adsorbed CH2CHCHCCH2 on Mo(111); detailed balance with unit sticking on r²SCAN+rVV10//rev-vdW-DF2 (remark: the same calculation in rev-vdW-DF2 missed its lab check on binding energies); log10 of the rate constant for desorption in s⁻¹ at 200 °C -24.9; log10 of the rate constant for desorption in s⁻¹ at 300 °C -17.2; log10 of the rate constant for desorption in s⁻¹ at 400 °C -11.9
gas-phase ion-pair formation e⁻ + ReO2(OMe) → ReO(OMe)⁺ + O⁻ + e⁻; CCSD(T)//ωB97X-D3(BJ) (remark: not checked against measurements; some of this molecule's thresholds have a large triples correction); thermochemical reaction threshold ΔE(0 K) 13.62 eV
monoclinic HfO2 (P21/c, no. 14), Ti_i center, spin state with total moment 0 μB for defect charge 0 and 1 μB for defect charge -1; HISS (remark: the spin is unsure); offset ΔQ of the potential energy curve minima for charge states 0 and -1 4.67 amu^½ Å; maximum atomic displacement between charge states 0 and -1 0.48 Å
H adatom defect in free-standing monolayer MoSi2N4; rev-vdW-DF2 (remark: depends on the cell's size; not checked against measurements); ΔHf(q = 0) vs H2 gas 1.61 eV